{"formula": "initially bare amorphous HfO2, then modified (added HBr: 5.0 per nm²)", "case": "recoil ejection of H2O from the surface, kick along the outward normal to the group H2O as a whole, which has 1 O-Hf bond to the surface and whose O lies 3.60 Å below the highest atom, 1.19 nm² cell at 0 K, one trajectory after a recoil of 4.162 eV", "xc": "r2SCAN molecular dynamics", "remark": "may be off, as the trajectory didn't conserve energy well; a learned potential made the glass", "force on the H2O group directed back towards the surface at 146.87 fs [eV/Å]": 0.16, "force on the H2O group directed back towards the surface at 177.6 fs [eV/Å]": -0.01, "force on the H2O group directed back towards the surface at 207.6 fs [eV/Å]": -0.05, "force on the H2O group directed back towards the surface at 236.1 fs [eV/Å]": 0.01}